ZrSi2N4 [Pm], -2.4% uniaxial strain along [010] by DFT (PBE) → maximum first-shell bond length around zirconium 2.125 Å, average transverse strain 0.449 %
Li7NbO6 [R3, no. 146], biaxial ε∥ = +2%, (0001) plane by DFT (PBEsol) → cell volume per atom 9.4 Å³/atom